| Crystal | Space group | Method | Mean density of states in a window of roughly ±0.4 eV centred on E$_{F}$ [states/eV per atom] |
|---|---|---|---|
| ScB2 | Cmmm | LDA | 0.298 |